Calculated properties

crystal; space group; case; method; result
Lu2TaO4(AsO4); I-4; gap: HSE06, wavelength: 589, thickness: 500; r²SCAN with independent particles and HSE06's gap; "variation of the optical absorption onset with polarisation 0.15 eV; abs. coeff. (589 nm) 0.00 per μm; IPA optical dielectric constant 3.95; Abbe no. 48.7"
monoclinic ZrO2; -; -; DFT-PBE; magnetic moment per atom 0.0 μB/atom
Pd2ClF3; Pmn21; -; r²SCANh; "highest magnetic moment on any atom 1.42 μB; μ_0M_s 0.00 T"
TiCrAl6; P4/mmm; -; DFT (r2SCAN); E_form -0.3 eV/atom